DFT results

r2SCAN + T-matrix and Boltzmann transport run on IGZO in R3m, Ga-site Ca (Ca(Ga)), ordered model, charge -1, no free-carrier scattering, 1e20 defects/cm³ (remark: this method missed its lab check on dopants that give free carriers; the defect's scattering is probably a little low; the real, disordered material conducts heat much less well) finished: defect contribution to the mean phonon scattering rate at 1.5 THz = 0.95 ns⁻¹
r2SCAN + T-matrix and Boltzmann transport run on wurtzite AlN in P63mc, interstitial Mg, neutral, 1e20 defects/cm³ (remark: this method missed its lab check) finished: defect contribution to the mean phonon scattering rate at 2 THz = 1.2 ns⁻¹, defect contribution to the mean phonon scattering rate at 3 THz = 9.6 ns⁻¹, defect contribution to the mean phonon scattering rate at 4 THz = 130 ns⁻¹, defect contribution to the mean phonon scattering rate at 6 THz = 240 ns⁻¹, defect contribution to the mean phonon scattering rate at 8 THz = 210 ns⁻¹, defect contribution to the mean phonon scattering rate at 12 THz = 240 ns⁻¹
HSE06 (partly with r2SCAN force constants) + T-matrix and Boltzmann transport run on zincblende gallium monoarsenide in F4̄3m, Ta in an interstitial position (Taᵢ), charge +2, 3 unpaired electrons, no free-carrier scattering, 1e20 defects/cm³ (remark: the same calculation in r2SCAN missed its lab check on dopants that give free carriers; the defect's scattering is probably a little low; leaves out scattering by the defect's spin or reorientation) finished: defect contribution to the mean phonon scattering rate at 0.5 THz = 0.089 ns⁻¹, defect contribution to the mean phonon scattering rate at 1 THz = 1.9 ns⁻¹, defect contribution to the mean phonon scattering rate at 1.5 THz = 16 ns⁻¹, defect contribution to the mean phonon scattering rate at 2 THz = 80 ns⁻¹, defect contribution to the mean phonon scattering rate at 3 THz = 110 ns⁻¹, defect contribution to the mean phonon scattering rate at 4 THz = 28 ns⁻¹
PBEsol (partly with r2SCAN force constants) + T-matrix and Boltzmann transport run on 4H-SiC in P63mc, Sc on C's site, 4H polytype, hexagonal (h) C site, charge +3, 2 unpaired electrons, Sc relaxed off the site, like an interstitial beside a vacancy, no free-carrier scattering, 1e20 defects/cm³ (remark: the same calculation in r2SCAN missed its lab check on dopants that give free carriers; the defect's scattering is probably a little low; leaves out scattering by the defect's spin or reorientation; from a small supercell, whose images affect the defect strongly) finished: defect contribution to the mean phonon scattering rate at 2 THz = 1.3 ns⁻¹, defect contribution to the mean phonon scattering rate at 3 THz = 12 ns⁻¹, defect contribution to the mean phonon scattering rate at 4 THz = 230 ns⁻¹, defect contribution to the mean phonon scattering rate at 6 THz = 120 ns⁻¹, defect contribution to the mean phonon scattering rate at 8 THz = 200 ns⁻¹, defect contribution to the mean phonon scattering rate at 12 THz = 220 ns⁻¹
r2SCAN + T-matrix and Boltzmann transport run on zinc-blende BP in F-43m, Cu on B's site, charge -2, no free-carrier scattering, 1e20 defects/cm³ (remark: this method missed its lab check on dopants that give free carriers) finished: defect contribution to the mean phonon scattering rate at 1.5 THz = 0.16 ns⁻¹, defect contribution to the mean phonon scattering rate at 2 THz = 0.60 ns⁻¹, defect contribution to the mean phonon scattering rate at 3 THz = 5.6 ns⁻¹, defect contribution to the mean phonon scattering rate at 4 THz = 83 ns⁻¹, defect contribution to the mean phonon scattering rate at 6 THz = 100 ns⁻¹, defect contribution to the mean phonon scattering rate at 8 THz = 110 ns⁻¹
PBEsol (partly with r2SCAN force constants) + T-matrix and Boltzmann transport run on bixbyite diindium trioxide, In-site Bi (Bi(In)), C2-symmetric In site, charge +2, no free-carrier scattering, 1e20 defects/cm³ (remark: the same calculation in r2SCAN missed its lab check on dopants that give free carriers; the defect's scattering is probably a little low) finished: defect contribution to the mean phonon scattering rate at 0.5 THz = 0.021 ns⁻¹, defect contribution to the mean phonon scattering rate at 1 THz = 0.35 ns⁻¹, defect contribution to the mean phonon scattering rate at 1.5 THz = 1.9 ns⁻¹, defect contribution to the mean phonon scattering rate at 2 THz = 8.0 ns⁻¹, defect contribution to the mean phonon scattering rate at 3 THz = 46 ns⁻¹, defect contribution to the mean phonon scattering rate at 4 THz = 47 ns⁻¹
HSE06 (partly with r2SCAN force constants) + T-matrix and Boltzmann transport run on zincblende zinc monoselenide in F4̄3m, Se-site C (C(Se)), charge -2, no free-carrier scattering, 1e20 defects/cm³ (remark: the same calculation in r2SCAN missed its lab check on dopants that give free carriers; the defect's scattering is probably a little low) finished: defect contribution to the mean phonon scattering rate at 0.5 THz = 0.049 ns⁻¹, defect contribution to the mean phonon scattering rate at 1 THz = 0.79 ns⁻¹, defect contribution to the mean phonon scattering rate at 1.5 THz = 5.5 ns⁻¹, defect contribution to the mean phonon scattering rate at 2 THz = 53 ns⁻¹, defect contribution to the mean phonon scattering rate at 3 THz = 120 ns⁻¹
r2SCAN + T-matrix and Boltzmann transport run on zincite (zinc monoxide), Zn-site Cr (Cr(Zn)), charge +1, 3 unpaired electrons, no free-carrier scattering, 1e20 defects/cm³ (remark: this method missed its lab check on dopants that give free carriers; the defect's scattering is probably a little low; leaves out scattering by the defect's spin or reorientation; the longest shear waves are probably too slow) finished: defect contribution to the mean phonon scattering rate at 0.5 THz = 0.11 ns⁻¹, defect contribution to the mean phonon scattering rate at 1 THz = 1.6 ns⁻¹
r2SCAN + T-matrix and Boltzmann transport run on alpha-aluminum(III) oxide in R3̄c, Al-site Ta (Ta(Al)), neutral, 2 unpaired electrons, 1e20 defects/cm³ (remark: this method missed its lab check; leaves out scattering by the defect's spin or reorientation) finished: defect contribution to the mean phonon scattering rate at 2 THz = 8.1 ns⁻¹, defect contribution to the mean phonon scattering rate at 3 THz = 160 ns⁻¹, defect contribution to the mean phonon scattering rate at 4 THz = 540 ns⁻¹, defect contribution to the mean phonon scattering rate at 6 THz = 190 ns⁻¹, defect contribution to the mean phonon scattering rate at 8 THz = 140 ns⁻¹, defect contribution to the mean phonon scattering rate at 12 THz = 160 ns⁻¹
r2SCAN + T-matrix and Boltzmann transport run on diamond cubic elemental silicon, substitutional Ba impurity (Ba(Si)), charge +1, 1 unpaired electron, Ba relaxed off the site, no free-carrier scattering, 1e20 defects/cm³ (remark: this method missed its lab check on dopants that give free carriers; leaves out scattering by the defect's spin or reorientation; rough, as an atom is too loosely held to be harmonic) finished: defect contribution to the mean phonon scattering rate at 1 THz = 3.1 ns⁻¹, defect contribution to the mean phonon scattering rate at 1.5 THz = 260 ns⁻¹, defect contribution to the mean phonon scattering rate at 2 THz = 190 ns⁻¹, defect contribution to the mean phonon scattering rate at 3 THz = 100 ns⁻¹, defect contribution to the mean phonon scattering rate at 4 THz = 210 ns⁻¹, defect contribution to the mean phonon scattering rate at 6 THz = 200 ns⁻¹
HSE06 (partly with r2SCAN force constants) + T-matrix and Boltzmann transport run on periclase (magnesium monoxide), Mg-site Re (Re(Mg)), charge +2, 3 unpaired electrons, no free-carrier scattering, 1e20 defects/cm³ (remark: the same calculation in r2SCAN missed its lab check on dopants that give free carriers; the defect's scattering is probably a little low; leaves out scattering by the defect's spin or reorientation) finished: defect contribution to the mean phonon scattering rate at 2 THz = 5.4 ns⁻¹, defect contribution to the mean phonon scattering rate at 3 THz = 54 ns⁻¹, defect contribution to the mean phonon scattering rate at 4 THz = 360 ns⁻¹, defect contribution to the mean phonon scattering rate at 6 THz = 140 ns⁻¹, defect contribution to the mean phonon scattering rate at 8 THz = 84 ns⁻¹, defect contribution to the mean phonon scattering rate at 12 THz = 180 ns⁻¹
HSE06 (partly with r2SCAN force constants) + T-matrix and Boltzmann transport run on wurtzite BeO in P63mc, interstitial B, charge +3, no free-carrier scattering, 1e20 defects/cm³ (remark: the same calculation in r2SCAN missed its lab check on dopants that give free carriers; the defect's scattering is probably a little low) finished: defect contribution to the mean phonon scattering rate at 3 THz = 0.83 ns⁻¹, defect contribution to the mean phonon scattering rate at 4 THz = 4.2 ns⁻¹, defect contribution to the mean phonon scattering rate at 6 THz = 74 ns⁻¹, defect contribution to the mean phonon scattering rate at 8 THz = 77 ns⁻¹, defect contribution to the mean phonon scattering rate at 12 THz = 170 ns⁻¹, defect contribution to the mean phonon scattering rate at 16 THz = 240 ns⁻¹
PBEsol (partly with r2SCAN force constants) + T-matrix and Boltzmann transport run on BN in F-43m, H on N's site, neutral, H relaxed off the site, 1e20 defects/cm³ (remark: the same calculation in r2SCAN missed its lab check; from a small supercell, whose images affect the defect strongly; rough, as a distortion around the defect is nearly unstable) finished: defect contribution to the mean phonon scattering rate at 3 THz = 1.4 ns⁻¹, defect contribution to the mean phonon scattering rate at 4 THz = 5.1 ns⁻¹, defect contribution to the mean phonon scattering rate at 6 THz = 45 ns⁻¹, defect contribution to the mean phonon scattering rate at 8 THz = 250 ns⁻¹, defect contribution to the mean phonon scattering rate at 12 THz = 280 ns⁻¹, defect contribution to the mean phonon scattering rate at 16 THz = 160 ns⁻¹
PBEsol (partly with r2SCAN force constants) + T-matrix and Boltzmann transport run on rutile tin(IV) oxide, O-site As (As(O)), charge +3, As relaxed off the site, like an interstitial beside a vacancy, no free-carrier scattering, 1e20 defects/cm³ (remark: the same calculation in r2SCAN missed its lab check on dopants that give free carriers; the defect's scattering is probably a little low) finished: defect contribution to the mean phonon scattering rate at 1.5 THz = 180 ns⁻¹, defect contribution to the mean phonon scattering rate at 2 THz = 120 ns⁻¹, defect contribution to the mean phonon scattering rate at 3 THz = 190 ns⁻¹, defect contribution to the mean phonon scattering rate at 4 THz = 190 ns⁻¹, defect contribution to the mean phonon scattering rate at 6 THz = 180 ns⁻¹, defect contribution to the mean phonon scattering rate at 8 THz = 200 ns⁻¹
HSE06 (partly with r2SCAN force constants) + T-matrix and Boltzmann transport run on monoclinic gallium sesquioxide, Ga-site Ba (Ba(Ga)), tetrahedral Ga site, charge -1, no free-carrier scattering, 1e20 defects/cm³ (remark: the same calculation in r2SCAN missed its lab check on dopants that give free carriers; the defect's scattering is probably a little low; the longest shear waves are probably too slow) finished: defect contribution to the mean phonon scattering rate at 1 THz = 4.6 ns⁻¹
HSE06 (partly with r2SCAN force constants) + T-matrix and Boltzmann transport run on monoclinic hafnium(IV) oxide, Hf-site B (B(Hf)), charge +3, B relaxed off the site, like an interstitial beside a vacancy, no free-carrier scattering, 1e20 defects/cm³ (remark: the same calculation in r2SCAN missed its lab check on dopants that give free carriers; the defect's scattering is probably a little low; the host's anharmonic force constants fit less well than usual) finished: defect contribution to the mean phonon scattering rate at 1.5 THz = 16 ns⁻¹, defect contribution to the mean phonon scattering rate at 2 THz = 52 ns⁻¹, defect contribution to the mean phonon scattering rate at 3 THz = 130 ns⁻¹, defect contribution to the mean phonon scattering rate at 4 THz = 130 ns⁻¹, defect contribution to the mean phonon scattering rate at 6 THz = 150 ns⁻¹, defect contribution to the mean phonon scattering rate at 8 THz = 190 ns⁻¹